DFT results

At the r²SCAN level, Ta3Nb4N8 in P-6m2, no. 187 shows a density of 10.61 g/cm³, an energy above competing phases of 153 meV/atom, a cohesive energy of 7.03 eV/atom and a states at Fermi level of 0.31 per eV per atom. At the r²SCAN+rVV10 level, InGaS3 in Pnnm, no. 58 shows a density of 4.18 g/cm³, an energy above competing phases of -8 meV/atom and a cohesive energy of 3.78 eV/atom. According to r²SCAN+rVV10, C4N4S3 in Pbcn, no. 60 has a density of 1.96 g/cm³, an energy above competing phases of 564 meV/atom and a cohesive energy of 4.84 eV/atom. According to r²SCAN+rVV10, B5C2N5 in Cc, no. 9 has a density of 2.32 g/cm³, an energy above competing phases of 31 meV/atom and a cohesive energy of 7.05 eV/atom. According to r²SCANh, BaCd26OS26 in Fm-3m, no. 225 has a density of 5.94 g/cm³ and an energy above competing phases of 113 meV/atom. At the r²SCAN+D4 level, Lu6Y4Te15 in C2/m, no. 12 shows a density of 6.49 g/cm³ and an energy above competing phases of 31 meV/atom. At the r²SCAN+rVV10 level, In3SbS2 in Pmn21 shows a density of 5.98 g/cm³, an energy above competing phases of 101 meV/atom, a cohesive energy of 3.25 eV/atom and a states at Fermi level of 0.31 per eV per atom. According to r²SCAN, Ti3Ga2N2 in P-3m1 has a density of 5.76 g/cm³, an energy above competing phases of 44 meV/atom, a cohesive energy of 5.48 eV/atom and a states at Fermi level of 0.52 per eV per atom. According to r²SCAN, CuReN2 in P-6m2, no. 187 has a density of 10.80 g/cm³, an energy above competing phases of -126 meV/atom and a cohesive energy of 5.42 eV/atom. According to r²SCAN, Sr2TaN3 in Cmc2_1, no. 36 has a density of 5.86 g/cm³, an energy above competing phases of -156 meV/atom and a cohesive energy of 5.68 eV/atom. According to r²SCAN+rVV10, CdAl2SiAs4 in I-42m, no. 121 has a density of 4.44 g/cm³, an energy above competing phases of 5 meV/atom and a cohesive energy of 3.63 eV/atom. According to r²SCAN+rVV10, Zn2Be4SeS5 in P1, no. 1 has a density of 3.44 g/cm³, an energy above competing phases of 37 meV/atom and a cohesive energy of 4.17 eV/atom. According to r²SCAN+rVV10, Li2MgSiTe4 in I-42m has a density of 4.01 g/cm³, an energy above competing phases of 26 meV/atom and a cohesive energy of 3.20 eV/atom. According to r²SCAN, ZrVC2 in R-3m has a density of 6.34 g/cm³, an energy above competing phases of 147 meV/atom, a cohesive energy of 7.05 eV/atom and a states at Fermi level of 0.43 per eV per atom. At the r²SCAN level, pyrite-type ReN2 shows a density of 11.94 g/cm³ and a cohesive energy of 5.12 eV/atom. According to r²SCAN, Zr5TlC4Sb in R3m, no. 160 has a density of 7.68 g/cm³, an energy above competing phases of 52 meV/atom, a cohesive energy of 6.60 eV/atom and a states at Fermi level of 0.24 per eV per atom. According to r²SCAN, Cr3Ir2Au2 in P4/mmm, no. 123 has a density of 14.93 g/cm³, an energy above competing phases of 38 meV/atom, a cohesive energy of 4.66 eV/atom and a states at Fermi level of 0.78 per eV per atom. According to r²SCAN+rVV10, BiO in R-3m, no. 166 has a density of 8.51 g/cm³, an energy above competing phases of 377 meV/atom and a cohesive energy of 3.41 eV/atom. At the r²SCAN level, Ba6Mg2MnThMo2O18 in Immm, no. 71 shows a density of 6.49 g/cm³, an energy above competing phases of 54 meV/atom and a cohesive energy of 5.83 eV/atom. At the r²SCAN level, YSc2Cu6Al3 in C2/m, no. 12 shows a density of 5.69 g/cm³, an energy above competing phases of 23 meV/atom, a cohesive energy of 4.26 eV/atom and a states at Fermi level of 0.56 per eV per atom. At the r²SCAN level, Ca2CoAlCr2O8 in P2_1/c, no. 14 shows a density of 4.81 g/cm³, an energy above competing phases of 28 meV/atom and a cohesive energy of 5.67 eV/atom. At the r²SCAN+rVV10 level, Bi4Cu8O4S7 in I4/mmm, no. 139 shows a density of 7.38 g/cm³, an energy above competing phases of 52 meV/atom, a cohesive energy of 3.91 eV/atom and a states at Fermi level of 0.38 per eV per atom. At the vdW-DF-cx level, ErCl2 in P6_3/mmc, no. 194 shows a density of 5.34 g/cm³ and an energy above competing phases of 50 meV/atom. According to r²SCAN, Zr2CS in R-3m has a density of 6.01 g/cm³, an energy above competing phases of 70 meV/atom, a cohesive energy of 6.97 eV/atom and a states at Fermi level of 0.32 per eV per atom. In the lab, Zr2CS (P63/mmc) shows a density of 6.2 g/cm³ (theoretical density from lattice parameters). At the r²SCAN level, K4ZnO3 in Cc, no. 9 shows a density of 2.81 g/cm³, an energy above competing phases of 28 meV/atom and a cohesive energy of 3.03 eV/atom. According to r²SCAN, Yb3AsN in Pnma, no. 62 has a density of 9.85 g/cm³, an energy above competing phases of 53 meV/atom and a cohesive energy of 4.07 eV/atom. At the r²SCAN level, NiPd3Hg2Al3 in Amm2, no. 38 shows a density of 10.24 g/cm³, an energy above competing phases of 33 meV/atom, a cohesive energy of 3.79 eV/atom and a states at Fermi level of 0.34 per eV per atom. At the r²SCAN+rVV10 level, 2H-SnS2 in P-3m1 shows a density of 4.39 g/cm³, an energy above competing phases of -86 meV/atom and a cohesive energy of 3.73 eV/atom. When it is measured, the density is 4.46 g/cm³ (berndtite (beta)) and the cohesive energy is 3.49 eV per atom (heats of formation). According to optB86b-vdW, HfBi in P4/nmm, no. 129 has a density of 12.58 g/cm³, an energy above competing phases of 24 meV/atom and a states at Fermi level of 0.60 per eV per atom. According to r²SCAN, CaSmAlGeO6 in Pc has a density of 6.15 g/cm³. According to r²SCAN, InNb3O6 in P-62m has a density of 5.16 g/cm³, an energy above competing phases of 191 meV/atom and a cohesive energy of 6.20 eV/atom. According to r²SCAN, SrRh2As2 in I4/mmm has a density of 7.39 g/cm³, an energy above competing phases of -17 meV/atom, a cohesive energy of 4.57 eV/atom and a states at Fermi level of 0.63 per eV per atom.